Calculated properties

formula  space group  system  theory  result
pyrophanite (manganese metatitanate)  No. 148  temperature: 300  Boltzmann equation in the hybrid HSE06  phonon ⟨Γ/ω⟩ at 300 K (HSE06, BTE) 2.89 %; κ_C/(κ_P + κ_C) at 300 K (phonon BTE, HSE06) 7.60 %
triclinic K2 Se3 Sn1  No. 2  -  Boltzmann equation in the hybrid HSE06  phonon ⟨Γ/ω⟩ at 300 K (HSE06, BTE) 8.24 %